Calculations on SrGeN2 (I-42d) with PBEsol yield a bulk modulus B of 116 GPa.